First-principles data

Formula	Space group	Case	Method	Remark	Substitution energy E_sub [eV]
KAs2	C2/m	Sr substituting for K, 1 in 12	GGA-PBEsol	-	-0.19
ScTaRuIr	F-43m	Hf substituting for Ta, 1 in 8	r²SCAN	-	-1.21
Ca2SnO4	Pbam	Na substituting for Ca, 1 in 8	HSE	doubtful: it includes the strain energy of another functional's geometry	5.61
Au₂Nb₃	I4/mmm, no. 139	Ga substitutional on Au, 1-in-10 replacement	vdW-DF-cx	doubtful: it includes the strain energy of another functional's geometry	-0.07
Sn₂GeSi₃N₈	Cm, no. 8	O substitutional on N (site 1 of 6), 1-in-16 replacement	TM	doubtful: it includes the strain energy of another functional's geometry	-1.54
YPd5Al2	Fmmm	Ga substituting for Al, 1 in 8	HSE	-	0.61
pyrochlore V₂Y₂O₇	-	Mg substitutional on vanadium, 1-in-8 replacement	HSE	doubtful: the run may have ended in a false, metastable or unconverged electronic or spin state	2.89
Zn5Se4Te	Cm	Ga substituting for Zn (next to 3 Se and 1 Te), 1 in 15	MACE-MPA-0 (machine-learned potential)	-	0.71